Calculated properties

r²SCAN run on CuGaSn (F-43m) (remark: metallic, and in good metals electrons carry most of the heat) finished: carrier thermal conductivity at 300 K according to the Wiedemann–Franz law = 80 W/(m·K), ratio of bulk modulus to shear modulus = 3.20, longitudinal sound velocity vL = 3.93 km s⁻¹, shear wave velocity = 1.85 km s⁻¹, Debye sound velocity vD = 2.08 km s⁻¹, Debye temperature θD = 232 K, lower limit of lattice thermal conductivity = 0.60 W/(m·K)